Computed values

bare InAs (110) substrate, surface As atom (bonded to H and 3 In; 0.4 Å below the adsorbate-free surface's top heavy atom) beside the adsorbed product of the step H2S → SH* + H* (H2S dissociates at a bond to H), areal coverage of 0.64 per square nanometer by PBEsol ΔSCF on r2SCAN+rVV10 geometries (remark: its lab check passed, but had no case like this; its calibration, in a metal, may not carry over; the product may have lower forms) -> As 3d5/2 core ionization energy (relative to the vacuum level of the surface with no adsorbate, calibrated using one experimental peak) 45.98 eV